Computed values

Calculations on the first intermediate in the cleavage of the Ta–O bond of the Ta₂O₅ cluster model TaO(OH)₂-OTaO(OH)₂ by HF₂⁻ in water (2 further explicit waters, etchant at 1 mol/L, a path on which the metal first binds the new group; at this point: with the bond whole and a new group other than water on the metal) with ωB97M-V/SMD//B3LYP-D4 yield a Wiberg bond order between the central Ta and the leaving O of 0.94, a q_IAO(central Ta) of 2.02 e, a leaving-oxygen IAO charge of -0.81 e and a Ta-F WBO (newly formed bond) of 0.61. Calculations on the fourth transition state in the aqueous cleavage of the Ta-O bond of TaO(OH)2-OTaO(OH)2 (a cluster model of Ta2O5) by HF2⁻ (4 further explicit waters, etchant at 1 mol/L, a path on which the metal first binds the new group; at this point: Ta-O breaks) with ωB97M-V/SMD//B3LYP-D4 yield a Wiberg bond order between the central Ta and the leaving O of 0.04, a q_IAO(central Ta) of 1.99 e and a leaving-oxygen IAO charge of -0.79 e.